DFT results

an As dangling bond (back-bonded to two Ga) near the Al2O3/As-terminated GaAs(001) interface (0.7 Å into the GaAs from interface 1, the upper As-terminated (001) face of GaAs against Al2O3, total charge 0, reaction: As-H → bare As + H on a nearby anion) was studied in HISS + transition-state theory with a kT/h prefactor (remark: one path at one site in one model; not checked against measurements), where its log10 of the ZPE-corrected forward rate constant in s⁻¹ at 125 °C equals -5.5 and its log10 of the ZPE-corrected forward rate constant in s⁻¹ at 400 °C equals 2.2. Within DFT (PBEsol), the band of the bend of OH bonded to Ga and Si (the lower in wavenumber of 2 such; one mode per cell) at the reacting site after the step O-SiH2(NHtBu)* + H2O → O-SiH2(OH)* + tBuNH2 (earlier: SiH2(NHtBu)2 binds at O-H and loses NHtBu as tBuNH2) on OH-terminated amorphous InGaZnO4 (6.9 OH nm⁻²) (cell area 1.2 nm²) (remark: not checked against measurements; one small patch, and a learned potential made the glass; the product may have lower forms; less sure, as it couples to atoms that were held; rough, from few k-points) is found to have an in-plane infrared intensity I_x + I_y per cell of 160 km/mol. Within r2SCAN meta-GGA, a H interstitial defect paired with Mg on the Sc site (H_{i}–Mg_{Sc}) in cubic scandium oxide (net charge 0, at the Sc lattice position having 6 O atoms 2.08 to 2.16 Å away) is found to have a Bader atomic charge at a single O site (distance to defect centre: 1.4 Å) of -1.46 e, a Bader atomic charge at a single O site (distance to defect centre: 1.6 Å) of -1.43 e, a Bader atomic charge at a single O site (distance to defect centre: 2.5 Å) of -1.41 e, a mean Bader charge on 2 O atoms at 2.6 Å from the defect centre of -1.42 e, a Bader atomic charge at a single O site (distance to defect centre: 2.8 Å) of -1.42 e and a mean Bader charge on 5 Sc atoms at 3.2 Å from the defect centre of 2.07 e. Within r2SCAN + harmonic transition-state theory, diffusion of interstitial C in rhodium silicide in Pnma (slowest axis ∥ [010]) (remark: not checked against measurements) is found to have a log₁₀[D(100 °C)/(m² s⁻¹)] of -23.5, a log₁₀[D(400 °C)/(m² s⁻¹)] of -15.9, a log₁₀[D(800 °C)/(m² s⁻¹)] of -12.4, an apparent activation energy of the diffusion coefficient at 400 °C of 1.27 eV and a base-10 logarithm of the Arrhenius prefactor for diffusion in m²/s at 400 °C of -6.4.